DFT results

r²SCAN predicts that the (021) surface of Ca3Zn3Ga2 (Cmcm) has a surface energy of 0.84 J/m².

r²SCAN gives a (10-10)-oriented Y4ZrSi3 surface (P-31m, #162) a surface energy of 1.37 J/m².

GGA-PBEsol predicts that a (110)-oriented La3TiO surface (Pm-3m, #221) (remark: perhaps lowered by a distortion) has a surface energy of 1.08 J/m².

r²SCAN gives a (100)-oriented NaMnTiTe4 surface (Pm, #6) a surface energy of 0.25 J/m².